First-principles data

When the (10-12) surface of MnMoN2 (P63/mmc) is calculated with r²SCAN (remark: may be polar), the E_surf is 2.23 J/m2.
We ran r2SCAN+rVV10 on rhombohedral Cu4 I1 Sn2 (R-3m, rhombohedral) and found that its formation energy per atom is 0.07 eV per atom.
When tetragonal Mo4 Ta1 (I4/mmm, tetragonal) is calculated with r²SCAN, the magnetic moment per atom is 0.00 Bohr magnetons per atom.
We ran r2SCAN+rVV10 on Ge31MoAsTe7Se24 (Cm) and found that its calculated Eg is 0.09 eV.
We ran r²SCAN on a (11-20)-oriented surface of rhombohedral Cr2 Tc2 Ti3 (R-3m, rhombohedral) and found that its work function φ is 4.46 eV.
We ran r²SCAN on the (0001) surface of Ti3W2N6 (R-3m) and found that its work function φ is 7.04 eV.
We ran r²SCAN on a (1 0 0)-oriented surface of cubic In1 Pd1 Sn1 (F-43m, cubic) and found that its work function φ is 4.36 eV.
When orthorhombic Nb3 S4 (Pnnm, orthorhombic) is calculated with r2SCAN+rVV10, the rigidity modulus is 82 GPa and the Young's modulus of elasticity is 201 GPa.